Within PET-OMat-S (machine-learned potential), L12 Au3Ag is found to have a shear modulus (Hill average) of 17.55 GPa, a Young's modulus (Hill average) of 50.25 GPa, an elastic constant C11 of 135.6 GPa, an elastic constant C12 of 115.9 GPa, an elastic constant C44 of 25.85 GPa and a Poisson's ratio (Hill average) of 0.432.